At the r2SCAN+SOC level, Sr2SnPbSi [Pm] shows a DOS within ~0.2 eV of E$_F$ of 0.346 states/eV per atom.

According to r2SCAN+SOC, orthorhombic ZnPt$_2$In [Pmm2, No. 25] (biaxially strained by +0.5% in the (010) plane) has a DOS within ~0.2 eV of E$_F$ of 0.265 states/eV per atom, a mean magnitude of the group velocity on the Fermi surface of 10.44 10⁵ m/s, a total energy per atom referenced to zero strain of 0.605 meV/atom and an average in-plane stress (tensile positive) of 1.114 GPa.

According to BEEF-vdW, ZrS2 [P63mc] (-4.5% biaxial strain in the (0001) plane, other dimensions held) has a lowest Γ-point phonon frequency excluding acoustic modes (imaginary reported as negative) of 16.16 cm-1.

At the DFT-PBEsol level, SrAuSn [P63/mmc] (on the lattice of BaAuSn) (remark: doubtful) shows a resistivity ρ at 300 K of 99.9 μΩ cm.

According to evGW0@r2SCAN, Na3In3SeS5 [P31m] has a calculated min. direct gap of 3.233 eV.

According to rVV10, rhombohedral Si$_2$S$_3$ [R$\bar{3}$m, No. 166] (remark: doubtful: it relaxed to a cell whose proportions differ from the given one's by over 8%) has an atomic volume of 18.0 Å³ per atom.

According to MS0, TaV3Mo4 [Pmmm] has a DOS within ~0.2 eV of E$_F$ of 0.677 states/eV per atom.

According to DFT-HSE06, tetragonal Ga$_2$Al [P4/mmm, No. 123] has a calculated E$_g$ of 0.00 eV.

According to r2SCAN+D3(BJ), YCdNS [R-3m] (on the lattice of YZnNS) has a calculated min. direct gap of 0.730 eV.

According to DFT-r2SCAN, cubic NbCoSi [F$\bar{4}$3m, No. 216] (+4.5% strain along the [111] axis, no transverse cell relaxation) has a calculated E$_g$ of 1.06 eV.

According to DFT-PBEsol, trigonal CsInCdBr$_6$ [P312, No. 149] has a polycrystalline shear modulus in the Voigt-Reuss-Hill approximation of 5.00 GPa, an aggregate Young's modulus Y (VRH) of 13.38 GPa, a c$_{11}$ of 25.54 GPa, a c$_{12}$ of 12.81 GPa and a c$_{13}$ of 9.66 GPa.

At the OFR2 level, tetragonal SrCuGe$_3$ [I4mm, No. 107] shows a DOS within ~0.2 eV of E$_F$ of 0.224 states/eV per atom.

At the SevenNet-0 (machine-learned potential) level, rhombohedral TaSiC$_2$ [R3m, No. 160] shows a lowest Γ-point phonon frequency excluding acoustic modes (imaginary reported as negative) of 142.9 cm-1.

At the PET-MAD-S 1.6 (machine-learned potential) level, trigonal KLiCdS$_2$ [P3m1, No. 156] shows an atomic volume of 23.3 Å³ per atom.

At the DFT-PBEsol level, tetragonal Mg$_2$YSi$_2$ [I4/mmm, No. 139] shows a resistivity ρ at 300 K of 17.5 μΩ cm.

According to DFT-r2SCAN, sphalerite zinc selenide (under 2 GPa pressure) has a static ε$_r$ of 9.1. In experiments on ZnSe (zincblende, F-43m) at ambient pressure, the static permittivity is 9.2.

According to SG4, rhombohedral Hg$_2$Zn$_3$S$_2$Te$_3$ [R3m, No. 160] (biaxially strained by +1% in the (10$\bar{1}$0) plane) has a lowest Γ-point phonon frequency excluding acoustic modes (imaginary reported as negative) of 19.05 cm-1.

At the DFT-HSE06 level, tetragonal Cs$_2$SiCl$_5$I [I4mm, No. 107] shows a c$_{13}$ of 5.51 GPa, a c$_{33}$ of 10.87 GPa, a c$_{44}$ of 5.08 GPa, a Poisson's ratio from the Hill-averaged bulk and shear moduli of 0.263, a longitudinal wave velocity of the polycrystalline aggregate of 2.159 km/s and a v$_t$ (polycrystal) of 1.224 km/s.

At the PET-OMAD-S (machine-learned potential) level, tetragonal HfTiN$_2$S [I4mm, No. 107] (biaxially strained by -0.5% in the (001) plane) shows a lowest Γ-point phonon frequency excluding acoustic modes (imaginary reported as negative) of 55.60 cm-1.

At the rVV10 level, InHBrI [R3m] shows an atomic volume of 24.5 Å³ per atom.

According to DFT-HSE06, monoclinic GaAl$_2$As$_2$Sb [Cm, No. 8] has a calculated E$_g$ of 1.55 eV.

According to MS1, SnPb2SSe2 [P-3m1] has an atomic volume of 27.8 Å³ per atom.

According to PET-OMat-S (machine-learned potential), rhombohedral ordered In$_{0.2}$Ga$_{0.8}$As [R3m, No. 160] has an atomic volume of 25.0 Å³ per atom.

At the DFT-PBEsol level, tetragonal Mg$_2$PtAg [P4/mmm, No. 123] (remark: without LO-TO splitting) shows a highest optical phonon frequency at Γ of 288 cm-1.

At the DFT (LDA) level, α′-Ag$_3$In [Pm$\bar{3}$m, No. 221] (+1.8% shear, axes [110] and [001]) shows a DOS within ~0.2 eV of E$_F$ of 0.308 states/eV per atom, a mean magnitude of the group velocity on the Fermi surface of 11.90 10⁵ m/s, a total energy per atom referenced to zero strain of 0.093 meV/atom and a shearing stress (τ) of 0.388 GPa.

At the PET-OMat-S (machine-learned potential) level, GaAl4P4As [R3m] shows a polycrystalline shear modulus in the Voigt-Reuss-Hill approximation of 45.82 GPa, an aggregate Young's modulus Y (VRH) of 114.8 GPa, a c$_{11}$ of 146.7 GPa, a c$_{12}$ of 47.35 GPa, a c$_{13}$ of 38.06 GPa and a c$_{33}$ of 156.8 GPa.

At the DFT-HSE06 level, tetragonal ordered Si$_{0.5}$Ge$_{0.5}$ [P$\bar{4}$m2, No. 115] (uniaxial strain ε = +2% along [100]) shows a calculated min. direct gap of 0.920 eV.

According to WC, tetragonal TaZr$_2$ [I4/mmm, No. 139] (remark: doubtful) has a mean magnitude of the group velocity on the Fermi surface of 2.679 10⁵ m/s.

According to DFT-PBEsol, tetragonal Ag$_2$CuAsS$_4$ [I$\bar{4}$, No. 82] has a lowest Γ-point phonon frequency excluding acoustic modes (imaginary reported as negative) of 21.30 cm-1.

At the PBEsol+DMFT level, cubic chromium monocarbide (CrC) [Fm$\bar{3}$m, No. 225] (biaxially strained by +1.6% in the (110) plane) shows a largest persistent d-electron local moment in the paramagnet of 0.774 μ_B, a largest instantaneous d-shell moment m$_{inst}$ of 2.046 μ_B and a quasiparticle mass renormalization of 1.841.

According to DD-RSH-CAM+SOC, TlGa3O4Cl4 [Fmm2] has a calculated E$_g$ of 5.09 eV.

At the DFT (LDA) level, tetragonal Al$_3$N$_2$As [I$\bar{4}$m2, No. 119] shows an atomic volume of 13.4 Å³ per atom.